Computed values

Crystal  Space group  Case  Functional  Density of states within about 0.2 eV of the Fermi level [states/eV per atom]
As  Cmce  sheet, 5 layers  LDA  0.034